A recoiling Ga atom in GaN (P6_3mc, No. 186) (wurtzite, PKA bonded to 4 N, 192-atom supercell at 0 K, recoil along [-0.52 1 -0.48 0.13], 41° from the nearest bond direction, impact parameter 0.5 Å to the Ga atom 3.2 Å ahead) was studied in r²SCAN molecular dynamics, where its farthest excursion of the struck atom (after a recoil of 35.7 eV) equals 2.69 Å, its farthest excursion of the struck atom (after a recoil of 42.8 eV) equals 2.86 Å, its farthest excursion of the struck atom (after a recoil of 46.9 eV) equals 3.39 Å and its farthest excursion of the struck atom (after a recoil of 51.4 eV) equals 3.05 Å. Within r²SCAN molecular dynamics, a recoiling Sb atom in GaSb (F-43m, No. 216) (4 Ga nearest neighbours, 144-atom supercell at 0 K, initial velocity ~3° from [110] and 33° from the vector to one of those neighbours, aimed to pass 0.2 Å from the Sb atom 4.3 Å ahead) is found to have a farthest excursion of the struck atom (after a recoil of 17.2 eV) of 3.29 Å. Within r²SCAN molecular dynamics, a recoiling Al atom in AlAs (F-43m, No. 216) (4-fold coordinated by As, 144 atoms in the cell, 0 K, knock-on direction ≈3° from [111] and 3° from an outward bond vector, As atom 2.5 Å ahead and 0.1 Å off that line) is found to have a farthest excursion of the struck atom (after a recoil of 6.91 eV) of 1.51 Å, a farthest excursion of the struck atom (after a recoil of 8.29 eV) of 1.76 Å, a farthest excursion of the struck atom (after a recoil of 9.95 eV) of 2.03 Å, a farthest excursion of the struck atom (after a recoil of 11.9 eV) of 2.29 Å, a farthest excursion of the struck atom (after a recoil of 14.3 eV) of 2.59 Å and a farthest excursion of the struck atom (after a recoil of 17.2 eV) of 2.91 Å. A recoiling B atom in BN (F-43m, No. 216) (184-atom simulation box at 0 K, 4 bonded N neighbours, impulse along [-1 1 0.2] at 43° to the direction towards one of them, B atom 2.5 Å forward along the recoil axis and 0.3 Å off it) was studied in r²SCAN molecular dynamics, where its farthest excursion of the struck atom (after a recoil of 11.9 eV) equals 1.24 Å, its farthest excursion of the struck atom (after a recoil of 14.3 eV) equals 1.43 Å, its farthest excursion of the struck atom (after a recoil of 17.2 eV) equals 1.65 Å, its farthest excursion of the struck atom (after a recoil of 20.6 eV) equals 1.98 Å, its farthest excursion of the struck atom (after a recoil of 24.8 eV) equals 2.67 Å and its farthest excursion of the struck atom (after a recoil of 27.1 eV) equals 3.15 Å.